Calculated properties

1. zincblende GaAs, nitrogen–vacancy defect pair ($\mathrm{N_{As}}$–$\mathrm{V_{Ga}}$), charge -1, spin 1, about Cs symmetry, nucleus: As with 4 Ga at 2.45 to 2.47 Å, 4.06 Å from the atom with the most spin, mean of 2 alike: HSE06 (remark: the isotropic part lacks core polarization; in a test radical the isotropic part was over 25% off the all-electron value) isotropic part of the ⁷⁵As hyperfine interaction 8.26 MHz, b(⁷⁵As) (anisotropic hf term, A∥ = a + 2b) 7.65 MHz